| crystal | functional | remark | E$_c$ − E$_F$ at the interface [eV] | E$_F$ − E$_v$ at the interface [eV] |
|---|---|---|---|---|
| Pd (110) on AlP (110) | r2SCAN+rVV10 with HSE06 band edges | this method failed a lab check: a barrier's change between two metals on one substrate | 1.06 | 1.20 |
| Mo$_3$Si/Si (110) interface, with segregated In | r2SCAN with HSE06 band edges | this method failed its lab check | 0.50 | 0.62 |
| Nb (110) on HfS$_3$ (001) | r2SCAN+rVV10 with HSE06 band edges | this method failed a lab check: a barrier's change between two metals on one substrate | 0.02 | 1.92 |
| Rh (100) on TmN (100) | r2SCAN+rVV10 with HSE06 band edges | this method failed a lab check: a barrier's change between two metals on one substrate; 4f levels left out | 0.22 | 0.72 |